Simulation summary

At the RPBE + Boltzmann transport level, tetragonal yttrium ruthenium silicide YRu2Si2 (I4/mmm) (remark: the same calculation in r2SCAN missed its lab check) shows a phonon-limited resistivity at 295 K (along a) of 20.0 μΩ cm, a phonon-limited resistivity at 295 K (along c) of 11.7 μΩ cm and a phonon-limited resistivity at 295 K (averaged over directions) of 16.2 μΩ cm.
According to r²SCAN + Boltzmann transport, tetragonal yttrium copper silicide YCu2Si2 (I4/mmm) (remark: this method missed its lab check) has a phonon-limited resistivity at 295 K (along a) of 10.0 μΩ cm, a phonon-limited resistivity at 295 K (along c) of 9.69 μΩ cm and a phonon-limited resistivity at 295 K (averaged over directions) of 9.89 μΩ cm.